First-principles data

Q: What does optB88-vdW//rev-vdW-DF2 give for the reaction Cu(hfac)(vtms)* → Cu(hfac)* + vtms* on Al-terminated θ-CuAl2(001) precovered with 5.5 C2H5 per nm² (1.83 nm² cell, hfac: hexafluoroacetylacetonate, vtms: vinyltrimethylsilane, SiC5H12) (remark: the same calculation in rev-vdW-DF2 missed its lab check on clean surfaces' barriers; the surface itself rearranges; no saddle was found on the path; it binds differently on the clean surface; the clean surface's value is doubtful)?
A: The gas-referenced peak energy of the proposed pathway relative to that on the bare surface is 2.69 eV.